First-principles data

With r2SCAN+rVV10, we obtain for the Rh(111)/lithiophosphate-type Li3PO4(010) interface a vertical distance across the interface of 2.37 Å.

With r2SCAN+rVV10, we obtain for Sn(100) on PbF2(110) (fluorite structure) a vertical distance across the interface of 2.86 Å.

With r2SCAN+rVV10, we obtain for In(101) on CdF2(111) (fluorite structure) a vertical distance across the interface of 2.53 Å.

With r2SCAN+rVV10, we obtain for the Ru(0001)/rutile-type OsO2(110) interface a vertical distance across the interface of 1.56 Å.

With r2SCAN+rVV10, we obtain for Pb(001) on SnO2(100) (rutile structure) a vertical distance across the interface of 2.16 Å.

Calculations on the Al(001)/spinel-type ZnAl2O4(001) interface with r2SCAN+rVV10 yield a vertical distance across the interface of 1.36 Å.

Calculations on W(110) on BaO(001) (rock salt structure) with r2SCAN+rVV10 yield a vertical distance across the interface of 2.38 Å.

Calculations on the Ru(0001)/rock salt-type LiF(001) interface with r2SCAN+rVV10 yield a vertical distance across the interface of 2.94 Å.

With r2SCAN+rVV10, we obtain for TiAl(101) on ZrO2(111) (baddeleyite structure) a vertical distance across the interface of 1.28 Å.

Calculations on the Ru(0001)/C(001) (diamond type) interface with r2SCAN+rVV10 yield a vertical distance across the interface of 1.99 Å.

Calculations on the TiAl(101)/zircon-type ScPO4(100) interface with r2SCAN+rVV10 yield a vertical distance across the interface of 1.84 Å.

Calculations on Ag(111) on HfO2(001) (baddeleyite structure) with r2SCAN+rVV10 yield a vertical distance across the interface of 2.07 Å.